{"compound": "Ba₂ZnPBi", "space_group": "Cmc2₁", "method": "SG4", "density of electronic states g(E) within roughly 0.2 eV on either side of the Fermi level [states/eV per atom]": 0.338}
{"compound": "La2Ni4ZnGa3", "space_group": "P-4m2", "method": "r2SCAN meta-GGA", "density of electronic states g(E) within roughly 0.2 eV on either side of the Fermi level [states/eV per atom]": 0.775}